Computed values

formula & case & functional & remark & result \\
\hline
clean (100) surface of copper & As atom (bonded to 3 H, and to Cu of the surface) of intact adsorbed AsH3, adsorbed at an areal density of 0.99/nm² & r2SCAN ΔSCF on r2SCAN+rVV10 geometries & not checked against measurements & core-level As 3d5/2 binding-energy shift (relative to As bonded to 3 H in gaseous AsH3, after adding the adsorbate-free surface's work function) -1.53 eV; initial-state part of the As 3d5/2 shift (relative to As bonded to 3 H in gaseous AsH3, after adding the adsorbate-free surface's work function) 1.59 eV; final-state (screening) part of the As 3d5/2 shift (relative to As bonded to 3 H in gaseous AsH3, after adding the adsorbate-free surface's work function) -3.12 eV \\
clean InAs(110) & surface As atom (bonded to 3 In, and to Al of the adsorbate; 0.2 Å below the adsorbate-free surface's top heavy atom; one of 2 alike) beside the adsorbed product of the step AlMe3 → AlMe2* + Me*, adsorbed at an areal density of 0.64/nm² & PBEsol ΔSCF on r2SCAN+rVV10 geometries & its lab check passed, but had no case like this; the product may have lower forms & core-level As 3d5/2 binding-energy shift (relative to the substrate's own line) -0.03 eV \\